PBEsol+D3(BJ) predicts that KGaF<sub>4</sub> (I4/mcm) (remark: doubtful: it includes the strain energy of another functional's geometry) has a formation energy per atom of -2.6 eV atom⁻¹.
DFT (r2SCAN) predicts that Li<sub>4</sub>NiF<sub>7</sub> (F-43m) (remark: doubtful) has a DOS near E<sub>F</sub> (about ±0.4 eV) of 0.399 states/eV per atom and a spin polarization around the Fermi energy of -30.52 %.
DFT (r2SCAN) gives Sc<sub>3</sub>GaN<sub>4</sub> (R-3m) a conduction-band effective mass of 0.37 mₑ.
PET-OMat-S (machine-learned potential) predicts that Pd<sub>2</sub>GeSi (P2<sub>1</sub>/m) has a Voigt–Reuss–Hill shear modulus of 45.30 GPa, a VRH Young's modulus of 122.0 GPa, a Poisson's ratio ν<sub>H</sub> in the Hill approximation of 0.347, a longitudinal acoustic velocity (polycrystalline average) of 4.853 km/s, a shear sound speed (polycrystalline) of 2.351 km/s and a Θ<sub>D</sub> (elastic) of 312.9 K.